Q: What does DFT (PBEsol) give for MgZn2 (space group C2/c) (+0.5% biaxial strain in the (001) plane) (remark: doubtful)?
A: The mean in-plane stress, positive in tension is 0.400 GPa.

Task: estimate the HSE06 hybrid DFT result for Co3MoW2 (space group No. 25) (+2.4% biaxial strain in the (010) plane).
Answer: mean in-plane stress, positive in tension 6.738 GPa

Task: estimate the DFT (PBEsol) result for Pt2Co3 (space group No. 164) (-0.75% biaxial strain in the (0001) plane).
Answer: mean in-plane stress, positive in tension -4.271 GPa

Task: estimate the EAM (force field) result for TaPt6Pb (space group Amm2) (-0.5% biaxial strain in the (100) plane) (remark: doubtful: it relaxed to a cell whose proportions differ from the given one's by over 8%).
Answer: mean in-plane stress, positive in tension -0.242 GPa

Q: What does DFT (PBEsol) give for HfFe2B2 (space group I4/mmm) (+1.5% biaxial strain in the (001) plane, other dimensions held)?
A: The mean in-plane stress, positive in tension is 9.153 GPa.

Task: estimate the DFT (PBEsol) result for Hg3MnSe4 (space group No. 215) (+1% biaxial strain in the (111) plane, other dimensions held).
Answer: mean in-plane stress, positive in tension 1.142 GPa

Q: What does r2SCAN meta-GGA give for MnPd2In (space group Fm-3m) (+1% biaxial strain in the (001) plane)?
A: The mean in-plane stress, positive in tension is 0.606 GPa.

Q: What does DFT (PBEsol) give for PrAgAl3 (space group I4mm) (+1.5% biaxial strain in the (100) plane) (remark: doubtful)?
A: The mean in-plane stress, positive in tension is 1.990 GPa.